DFT results

With r²SCAN, we obtain for BeCo₂Si [Fm-3m, No. 225] (partner: Cu(001)) a r2SCAN work of adhesion to Cu(001) of 3.10 J m-2, a W_ad/W_coh with Cu(001) (r2SCAN) of 0.89 and a r2SCAN interface energy with Cu(001) of 1.11 J m-2.

Calculations on Ir₅TiSi [P4/mmm, No. 123] (partner: Cu(001)) with r²SCAN yield a r2SCAN work of adhesion to Cu(001) of 3.50 J m-2 and a W_ad/W_coh with Cu(001) (r2SCAN) of 1.00.

Calculations on W₅VB₃ [Cm, No. 8] (partner: Cu(001)) with r²SCAN yield a r2SCAN work of adhesion to Cu(001) of 4.19 J m-2 and a W_ad/W_coh with Cu(001) (r2SCAN) of 1.20.

Calculations on Nb2WB2 [P4/mbm] (partner: Cu(001)) with r²SCAN yield a r2SCAN work of adhesion to Cu(001) of 3.41 J m-2, a W_ad/W_coh with Cu(001) (r2SCAN) of 0.98 and a r2SCAN interface energy with Cu(001) of 1.56 J m-2.